DFT results

compound, space group, method, result
PbCsSeF, #166, r²SCAN + SOC, valence spin splitting 0.00 meV; valence spin splitting coefficient α 0.00 eV Å; conduction spin splitting 0.00 meV; conduction spin splitting coefficient α 0.00 eV Å
Al3AuCa2, #194, DFT (r2SCAN), absorption of a small sphere in water (400 to 700 nm) 15 μm²/μm³; absorption of a small sphere in water (700 to 1350 nm) 4.8 μm²/μm³
A-site-ordered perovskite Cr4Cu3LaO12, -, r²SCAN+U, nearest neighbours (Cu–O) 1.88 Å; nearest neighbours (Cr–O) 1.97 Å; nearest neighbours (La–O) 2.60 Å
1T-TiS2, #164, r²SCAN+rVV10, elastic constant (C11) 157 GPa; elastic constant (C12) 32.4 GPa; elastic constant (C13) 10.0 GPa; elastic constant (C33) 42.4 GPa; elastic constant (C44) 14.2 GPa; elastic constant (C14) -3.4 GPa
RhCaO3, #182, DFT (r2SCAN), states at the Fermi level 0.30 per eV per atom
Ba2LaFeO5, P21/c, r²SCAN+U, elastic constant (C46) -3.9 GPa
ScGa3N4, Cm, DFT (r2SCAN), "electrons per atom (filled shells, N 2p) 4.3; band centre from the valence band top (filled shells, N 2p) -2.06 eV"
AlCuTeO6, #102, DFT (r2SCAN), nearest neighbours (Al–O) 1.88 Å; nearest neighbours (Te–O) 1.92 Å; nearest neighbours (Cu–O) 1.96 Å